Calculated properties

With OFR2, we obtain for Hf2TaRu (space group P4/mmm) a volume of 18.0 Å³ per atom.

With DFT (PBEsol), we obtain for CdO (space group R3m) a lowest optical phonon at the zone centre (negative if imaginary) of 41.55 cm⁻¹, a mean lattice thermal conductivity at 300 K of 11.43 W/(m K), a lattice thermal conductivity across the c axis at 300 K of 11.37 W/(m K), a lattice thermal conductivity along the c axis at 300 K of 11.55 W/(m K) and a mean lattice thermal conductivity at 300 K with a single isotope of each element of 11.86 W/(m K).

Calculations on Ge6S5Se (space group C2/m) with DFT (LDA) yield a lowest optical phonon at the zone centre (negative if imaginary) of -109.3 cm⁻¹.

With r2SCAN+rVV10, we obtain for TiV2CN2 (space group P3m1) a volume of 9.1 Å³ per atom.

With DFT (r2SCAN), we obtain for ordered PtGe0.5Si0.5 (space group Pmn21) a volume of 15.7 Å³ per atom.

With hybrid DFT (HSE06), we obtain for BaB2SiS6 (space group P1) a calculated smallest direct gap of 3.901 eV.

With DFT (PBEsol), we obtain for Zr4Rh4BiSb3 (space group P-43m) (remark: doubtful) a mean electronic relative permittivity of 16.87 and a long-wavelength refractive index (mean over directions) of 4.108.

With PBEsol+SOC, we obtain for V6Mn4CoPd (space group I4/mmm) a density of states within about 0.4 eV of the Fermi level of 0.907 states/eV per atom, a largest spin moment on one atom of 0.908 μB and a largest orbital moment on one atom, in size of 0.034 μB.